Calculated properties

Q: What does r2SCAN+rVV10 give for EtNH2 adsorbed on bare TiN(100) (coverage 0.86 per nm², intact) (remark: this method missed its lab check)?
A: The adsorption energy (negative if bound) is -1.15 eV.

Q: What does vdW-DF2 give for pyrrole adsorbed on bare cubic TaN(100), distorted (coverage 0.65 per nm², intact) (remark: the same calculation in r2SCAN+rVV10 missed its lab check; the thin slab distorts; the surface is metastable, as it has a lower form)?
A: The adsorption energy (negative if bound) is -1.22 eV.

Task: estimate the optB88-vdW//rev-vdW-DF2 result for SiI₄ adsorbed on NiSi(111) exposing both Ni and Si atoms (remark: the same calculation in rev-vdW-DF2 missed its lab check; some starts fell apart, so it may be short-lived).
Answer: adsorption energy (negative if bound) -0.91 eV and formation energy (against HI(g), SiH4(g) and H2(g)) -3.65 eV

Task: estimate the rev-vdW-DF2//r2SCAN+rVV10 result for AlMe2Cl adsorbed on bare rutile TiO2(110) (adsorbed as the whole molecule, 0.87 per square nanometre) (remark: not checked against measurements; depends on the slab's thickness; counts from the monomer, though the vapour can be largely dimers).
Answer: adsorption energy (negative if bound) -1.81 eV

Task: estimate the rev-vdW-DF2 result for thiophene adsorbed on bare RuAl(110) (coverage 1.00 per nm², intact) (remark: the same calculation in r2SCAN+rVV10 missed its lab check; at best metastable, as a reacted form is lower in r2SCAN+rVV10).
Answer: adsorption energy (negative if bound) -1.94 eV

Q: What does r2SCAN+rVV10//rev-vdW-DF2 give for adsorbed (CH₃)₂NNH₂ on Cu(111) (remark: the same calculation in rev-vdW-DF2 missed its lab check)?
A: The adsorption energy (negative if bound) is -1.18 eV and the formation energy (against CH4(g), NH3(g) and H2(g)) is 2.57 eV.

Q: What does rev-vdW-DF2 give for H2 adsorbed on Al/Rh-terminated RhAl(110) (remark: this method missed its lab check)?
A: The adsorption energy (negative if bound) is -0.52 eV.

Task: estimate the optB88-vdW//rev-vdW-DF2 result for atomic I adsorbed on Si-terminated CoSi2(111) precovered with 7.2 I per nm² (1.12 nm² cell) (remark: the same calculation in rev-vdW-DF2 missed its lab check on clean surfaces).
Answer: adsorption energy (negative if bound) -1.91 eV and change in adsorption energy from the clean surface (positive if weaker) 0.55 eV

Task: estimate the RPBE-D3//r2SCAN+rVV10 result for GaMe3 adsorbed on hydroxylated monoclinic HfO2(-111), with 2.3 terminal OH and 2.3 bridging OH per nm² (adsorbed as the whole molecule, 0.76 per square nanometre) (remark: not checked against measurements).
Answer: adsorption energy (negative if bound) -0.95 eV

Q: What does RPBE//rev-vdW-DF2 give for CoH(PF3)4 adsorbed on Co/Si-terminated CoSi(100) precovered with 15.4 Si per nm² (1.56 nm² cell) (remark: the same calculation in rev-vdW-DF2 missed its lab check on clean surfaces; the layer is metastable)?
A: The adsorption energy (negative if bound) is 0.28 eV and the change in adsorption energy from the clean surface (positive if weaker) is -0.30 eV.

Q: What does rev-vdW-DF2//r2SCAN+rVV10 give for BMe3 adsorbed on Si(100)-(2×1), with one Cl on each dimer atom (coverage 0.85 per nm², intact) (remark: not checked against measurements)?
A: The adsorption energy (negative if bound) is -0.25 eV.

Task: estimate the RPBE-D3//r2SCAN+rVV10 result for SiMe3(OEt) adsorbed on Si0.5Ge0.5(100)-(2×1), with one H on each dimer atom (adsorbed as the whole molecule, 0.82 per square nanometre) (remark: not checked against measurements; one random arrangement of the alloy).
Answer: adsorption energy (negative if bound) -0.42 eV

Task: estimate the CCSD(T)-corrected RPA+rSE//r2SCAN+rVV10 result for AlMe2Cl adsorbed on α-cristobalite SiO2(101) with 4.9 single silanols per nm² (adsorbed as the whole molecule, 0.61 per square nanometre) (remark: not checked against measurements; counts from the monomer, though the vapour can be largely dimers).
Answer: adsorption energy (negative if bound) -1.36 eV

Q: What does r2SCAN+rVV10 give for BF₃ adsorbate on a hydroxylated Y₂O₃(111) surface (bixbyite structure) with a bridging OH coverage of 3.1 per nm² (adsorbed as the whole molecule, 0.52 per square nanometre) (remark: not checked against measurements)?
A: The adsorption energy (negative if bound) is -3.10 eV.

Q: What does HSE06-D3//r2SCAN+rVV10 give for acetic acid adsorbed on bare β-Ga2O3(010) (adsorbed as the whole molecule, 0.73 per square nanometre) (remark: the surface is metastable, as it has a lower form; at best metastable, as a reacted form is lower in r2SCAN+rVV10; a bond of the surface opens)?
A: The adsorption energy (negative if bound) is -2.14 eV.

Task: estimate the r2SCAN+rVV10 result for atomic F adsorbed on fluorinated rutile GeO2(110), with 5.6 terminal F and 5.6 bridging F per nm² (areal density of adsorbates: 0.93 nm⁻²) (remark: not checked against measurements; depends on the slab's thickness).
Answer: adsorption energy (negative if bound) -0.20 eV and adsorption energy (against half a free F2 molecule) 0.66 eV

Q: What does rev-vdW-DF2 give for HNEtMe adsorbed on bare Mo(110) (adsorbed as the whole molecule, 0.89 per square nanometre) (remark: the same calculation in r2SCAN+rVV10 missed its lab check)?
A: The adsorption energy (negative if bound) is -1.32 eV.

Task: estimate the ωB97M-V//r2SCAN+rVV10 result for HNMe2 adsorbed on a free monolayer of MoS2, with one top S in 16 missing (adsorbed as the whole molecule, 0.72 per square nanometre) (remark: not checked against measurements).
Answer: adsorption energy (negative if bound) -0.42 eV

Q: What does r2SCAN+rVV10 give for MoF₆ on unpassivated, bare Ru(0001) (adsorbed as the whole molecule, 0.99 per square nanometre) (remark: this method missed its lab check; at best metastable, as a reacted form is lower in r2SCAN+rVV10)?
A: The adsorption energy (negative if bound) is -2.33 eV.

Q: What does RPBE//rev-vdW-DF2 give for the atomic F adsorbate on the Si-terminated PtSi(011) slab (axis setting b < a < c) (remark: the same calculation in rev-vdW-DF2 missed its lab check)?
A: The adsorption energy (negative if bound) is -5.30 eV and the formation energy (against HF(g) and H2(g)) is -1.62 eV.

Task: estimate the ωB97M-V//r2SCAN+rVV10 result for SiH₄ on a GaN(0001) slab with 75% as many F as top Ga atoms (adsorbed as the whole molecule, 0.95 per square nanometre) (remark: not checked against measurements; the slab has an unscreened polarization field; at best metastable, as a reacted form is lower in r2SCAN+rVV10; a bond of the surface opens).
Answer: adsorption energy (negative if bound) -0.74 eV

Q: What does rev-vdW-DF2//r2SCAN+rVV10 give for SiH₂I₂ on the fully Si–OH terminated 4H-SiC(0001) surface (adsorbed as the whole molecule, 1.02 per square nanometre) (remark: not checked against measurements; an idealized termination)?
A: The adsorption energy (negative if bound) is -0.35 eV.

Q: What does optB88-vdW//rev-vdW-DF2 give for N₂(ads) on β-Mo₂N(001) (Mo/N-term.) (remark: the same calculation in rev-vdW-DF2 missed its lab check)?
A: The adsorption energy (negative if bound) is -1.38 eV and the formation energy (against NH3(g) and H2(g)) is 0.17 eV.

Task: estimate the ωB97M-V//r2SCAN+rVV10 result for trisilylamine adsorbed on bare monoclinic ZrO2(-111) (coverage 0.75 per nm², intact) (remark: not checked against measurements; at best metastable, as a reacted form is lower in r2SCAN+rVV10).
Answer: adsorption energy (negative if bound) -1.72 eV

Q: What does RPA@PBEsol//r2SCAN+rVV10 give for HCl adsorbed on an amorphous Si₃N₄ surface carrying 4.3 F and 4.3 NH per nm² (adsorbed as the whole molecule, 0.86 per square nanometre) (remark: not checked against measurements; one small patch, and a learned potential made the glass; the surface is metastable, as it has a lower form)?
A: The adsorption energy (negative if bound) is -0.27 eV.

Q: What does rev-vdW-DF2//r2SCAN+rVV10 give for HfCp2Me2 adsorbed on bare monoclinic WO3(001) (adsorbed as the whole molecule, 0.92 per square nanometre) (remark: not checked against measurements; at best metastable, as a reacted form is lower in r2SCAN+rVV10)?
A: The adsorption energy (negative if bound) is -0.91 eV.

Q: What does RPBE-D3//r2SCAN+rVV10 give for Pt(MeCp)Me3 adsorbed on hydroxylated rutile SnO2(110), with 4.7 terminal OH and 4.7 bridging OH per nm² (coverage 0.78 per nm², intact) (remark: not checked against measurements; the gap nearly closes, so it's sensitive to the cell and method; depends on the slab's thickness)?
A: The adsorption energy (negative if bound) is -0.64 eV.

Q: What does rev-vdW-DF2//r2SCAN+rVV10 give for TiCl₄ on the clean wurtzite ZnO(101̄0) surface (adsorbed as the whole molecule, 0.75 per square nanometre) (remark: not checked against measurements; at best metastable, as a reacted form is lower in r2SCAN+rVV10)?
A: The adsorption energy (negative if bound) is -2.79 eV.

Q: What does rev-vdW-DF2//r2SCAN+rVV10 give for pyrrole adsorbed on amorphous Al2O3 with 7.2 OH per nm² (adsorbed as the whole molecule, 0.90 per square nanometre) (remark: not checked against measurements; one small patch, and a learned potential made the glass; the surface is metastable, as it has a lower form; a bond of the surface opens)?
A: The adsorption energy (negative if bound) is -0.89 eV.

Q: What does r2SCAN+rVV10 give for TaF₅ adsorbed on Ir(111)-(2×2)-O with 0.25 ML O in fcc hollows (adsorbed as the whole molecule, 0.98 per square nanometre) (remark: not checked against measurements; counts from the monomer, though the vapour can be largely dimers; a bond of the surface opens)?
A: The adsorption energy (negative if bound) is -1.53 eV.

Task: estimate the rev-vdW-DF2 result for tricarbonyl(1,3-cyclohexadiene)ruthenium adsorbed on W(110), with half a layer of O in threefold hollows (2×1) (adsorbed as the whole molecule, 0.88 per square nanometre) (remark: not checked against measurements; a bond of the surface opens).
Answer: adsorption energy (negative if bound) -2.20 eV

Q: What does rev-vdW-DF2//r2SCAN+rVV10 give for CF₂ on amorphous InGaZnO₄ with 6.9 OH/nm² (adsorbed as the whole molecule, 0.86 per square nanometre) (remark: not checked against measurements; one small patch, and a learned potential made the glass; the surface is metastable, as it has a lower form; a bond of the surface opens)?
A: The adsorption energy (negative if bound) is -2.39 eV.